gallium antimonide | PBEsol | volume 29 Å3/atom
Al₄GeO₈ (space group C2/m, no. 12) | PBE (remark: doubtful: it includes the strain energy of another functional's geometry) | formation energy from the elements -2.7 eV per atom
TiRuSi(001) surface (space group Pnma, no. 62), 14.5 Å film | PET-OMat-S (machine-learned potential) | E_surf 2.2 J m-2
Ag₄SO (space group P4̄3m, no. 215) | PBE | theoretical density 5.967 g/cm3 | average distance from each atom to its closest neighbor 2.136 Å | average distance from O to its 4 nearest neighbors 2.097 Å | average distance from S to its 4 nearest neighbors 2.329 Å
Sb2STe2 (space group R3m), sheet, 1 layer | PBEsol+D3(BJ) (remark: doubtful) | ionization energy 4.7 eV
antiferrodistortive STO(100) surface, 5.4 Å film | rigid-ion Morse (force field) (remark: doubtful) | E_surf 1.4 J m-2
ordered Zr₀.₅Ti₀.₅O₂ (space group I4̄m2, no. 119), point defect Nb(Ti), 1 in 5 | PBE (remark: doubtful) | total magnetization of the cell 0.111 μ_B | maximum spin magnetic moment on a single atom 0.022 μ_B
TiSiC₂ (space group P3m1, no. 156), neutral point defect V(C) (site 3 of 6), 36-atom cell | r²SCAN | average outward displacement of the defect's nearest neighbors 0.179 Å | largest displacement of a host atom 0.453 Å
Ag₂Cu₃Al₅(010) surface (space group C2/m, no. 12), 4.1 Å film | PET-OMat-S (machine-learned potential) | E_surf 1.0 J m-2
Fe₅Ni₂ (space group C2/m, no. 12) | PBEsol | minimum atomic pair distance r_min 2.412 Å
NbTi3Si4 (space group Pmmm), neutral Si-on-Ti antisite (site 2 of 3), 32-atom cell, from the pure elements | PBE (remark: doubtful: it includes the strain energy of another functional's geometry) | defect formation enthalpy ΔHf 1.3 eV
Ca₃CO (space group Pm3̄m, no. 221) | PBEsol | isotropic aggregate VP 7.325 km s⁻¹ | polycrystalline transverse sound velocity 4.532 km s⁻¹ | θD from elastic constants 568.3 K
ordered AlSe₀.₇₅S₀.₂₅ (space group P3m1, no. 156), point defect Ge(Al) (site 2 of 4), 1 in 16 | LDA (remark: doubtful: it includes the strain energy of another functional's geometry) | substitutional energy 1.6 eV
Ru5Ir (space group R32), Co substituting for Ir, 1 in 4 | LAK | density of states within about 0.4 eV of the Fermi energy 0.843 states/eV per atom
BVO (space group P4/nbm, no. 125) | PBEsol | B0 134 GPa; vs measured: BiVO4 (C2/c): bulk modulus = 150 GPa
NaBa2O6Cl (space group Fm-3m) | PBEsol | theoretical density 5.492 g/cm3 | average distance from each atom to its closest neighbor 1.992 Å | unit-cell edge length a 8.036 Å | average distance from Ba to its 12 nearest neighbors 2.858 Å